compound; theory; remark; result
β-Al1.5In0.5O3/β-Al0.25Ga1.75O3, strained to β-Al1.5In0.5O3 (001); a dielectric-dependent hybrid + spin-orbit coupling; this method failed a lab check: barrier for holes; hole barrier from the first layer into the second -0.290 eV
Ba0.5Sr0.5ZrO3/La0.5Y0.5ScO3 on PrScO3(001); a dielectric-dependent hybrid + spin-orbit coupling; -; "hole barrier from the first layer into the second -0.548 eV; theoretical first layer's gap 5.599 eV; theoretical second layer's gap 6.226 eV"
LaAl0.5In0.5O3/KNbO3, strained to KNbO3 (001); a dielectric-dependent hybrid + spin-orbit coupling; -; "hole barrier from the first layer into the second -0.267 eV; theoretical first layer's gap 6.160 eV; theoretical second layer's gap 2.889 eV"
K0.5Ag0.5SbO3/SrSn0.75Ge0.25O3, strained to BaGeO3 (001); a dielectric-dependent hybrid + spin-orbit coupling; -; "hole barrier from the first layer into the second 0.881 eV; theoretical first layer's gap 1.153 eV; theoretical second layer's gap 4.108 eV"